Calculated properties

| crystal | method | remark | work of separation W_sep [J/m^2] | work of adhesion (limited to the metal's work of cohesion) [J/m^2] | contact angle [deg] |
|---|---|---|---|---|---|
| ZrSi(210) with an Au(111) overlayer | r2SCAN+rVV10 | this method failed its lab check | 2.55 | 2.45 | 0 |